Calculated properties

C<sub>20</sub>H<sub>20</sub>AsF<sub>6</sub>O<sub>4</sub>S<sub>8</sub> (P-1); r²SCAN+rVV10; intraband plasma frequency: 0.78 eV; rms band velocity at the Fermi level: 2.08 ×10⁵ m/s; product of resistivity and mean free path: 170 ×10⁻¹⁶ Ω m²; smallest principal plasma frequency: 0.01 eV; ħω_p (max): 1.26 eV; ρ<sub>0λ</sub> along the best axis: 65.7 ×10⁻¹⁶ Ω m²
La9Co2In3 (P-3m1); r2SCAN; intraband plasma frequency: 2.13 eV; rms band velocity at the Fermi level: 2.58 ×10⁵ m/s; product of resistivity and mean free path: 30.2 ×10⁻¹⁶ Ω m²; smallest principal plasma frequency: 2.13 eV; ħω_p (max): 2.14 eV; ρ<sub>0λ</sub> along the best axis: 29.8 ×10⁻¹⁶ Ω m²
ScNiRhSi3 (I4/mmm); r2SCAN; intraband plasma frequency: 3.60 eV; rms band velocity at the Fermi level: 4.67 ×10⁵ m/s; product of resistivity and mean free path: 18.3 ×10⁻¹⁶ Ω m²; smallest principal plasma frequency: 2.91 eV; ħω_p (max): 3.90 eV; ρ<sub>0λ</sub> along the best axis: 15.4 ×10⁻¹⁶ Ω m²
Ca<sub>2</sub>MgCu (Cmcm); r2SCAN; intraband plasma frequency: 4.18 eV; rms band velocity at the Fermi level: 5.04 ×10⁵ m/s; product of resistivity and mean free path: 16.0 ×10⁻¹⁶ Ω m²; smallest principal plasma frequency: 4.10 eV; ħω_p (max): 4.33 eV; ρ<sub>0λ</sub> along the best axis: 14.6 ×10⁻¹⁶ Ω m²
Pd<sub>3</sub>S (I-4); r2SCAN; intraband plasma frequency: 1.65 eV; rms band velocity at the Fermi level: 2.37 ×10⁵ m/s; product of resistivity and mean free path: 45.6 ×10⁻¹⁶ Ω m²; smallest principal plasma frequency: 1.58 eV; ħω_p (max): 1.79 eV; ρ<sub>0λ</sub> along the best axis: 38.3 ×10⁻¹⁶ Ω m²
BaMg2Ag2 (I4/mmm); r2SCAN; intraband plasma frequency: 4.78 eV; rms band velocity at the Fermi level: 6.91 ×10⁵ m/s; product of resistivity and mean free path: 15.9 ×10⁻¹⁶ Ω m²; smallest principal plasma frequency: 4.20 eV; ħω_p (max): 5.04 eV; ρ<sub>0λ</sub> along the best axis: 14.4 ×10⁻¹⁶ Ω m²
Ni3PtCu3 (P63/m); r2SCAN; intraband plasma frequency: 4.34 eV; rms band velocity at the Fermi level: 3.16 ×10⁵ m/s; product of resistivity and mean free path: 11.5 ×10⁻¹⁶ Ω m²; smallest principal plasma frequency: 4.26 eV; ħω_p (max): 4.38 eV; ρ<sub>0λ</sub> along the best axis: 11.3 ×10⁻¹⁶ Ω m²
BaAcPd2P2 (P-3m1); r2SCAN; intraband plasma frequency: 3.51 eV; rms band velocity at the Fermi level: 6.86 ×10⁵ m/s; product of resistivity and mean free path: 28.1 ×10⁻¹⁶ Ω m²; smallest principal plasma frequency: 0.61 eV; ħω_p (max): 4.27 eV; ρ<sub>0λ</sub> along the best axis: 18.9 ×10⁻¹⁶ Ω m²
ScRh<sub>2</sub>Cu (P4/mmm); r2SCAN; intraband plasma frequency: 5.07 eV; rms band velocity at the Fermi level: 3.72 ×10⁵ m/s; product of resistivity and mean free path: 8.12 ×10⁻¹⁶ Ω m²; smallest principal plasma frequency: 4.52 eV; ħω_p (max): 5.33 eV; ρ<sub>0λ</sub> along the best axis: 7.30 ×10⁻¹⁶ Ω m²
TiNb<sub>3</sub>C<sub>2</sub>As<sub>2</sub> (P3m1); r2SCAN; intraband plasma frequency: 3.98 eV; rms band velocity at the Fermi level: 5.73 ×10⁵ m/s; product of resistivity and mean free path: 18.5 ×10⁻¹⁶ Ω m²; smallest principal plasma frequency: 3.81 eV; ħω_p (max): 4.30 eV; ρ<sub>0λ</sub> along the best axis: 16.0 ×10⁻¹⁶ Ω m²
ordered Hf<sub>0.5</sub>Ti<sub>0.5</sub>C (R-3m); r2SCAN; intraband plasma frequency: 3.79 eV; rms band velocity at the Fermi level: 7.12 ×10⁵ m/s; product of resistivity and mean free path: 25.1 ×10⁻¹⁶ Ω m²; smallest principal plasma frequency: 3.74 eV; ħω_p (max): 3.89 eV; ρ<sub>0λ</sub> along the best axis: 23.4 ×10⁻¹⁶ Ω m²
NbV5Cr6 (Immm); r2SCAN; intraband plasma frequency: 5.17 eV; rms band velocity at the Fermi level: 3.74 ×10⁵ m/s; product of resistivity and mean free path: 7.71 ×10⁻¹⁶ Ω m²; smallest principal plasma frequency: 4.62 eV; ħω_p (max): 5.76 eV; ρ<sub>0λ</sub> along the best axis: 6.11 ×10⁻¹⁶ Ω m²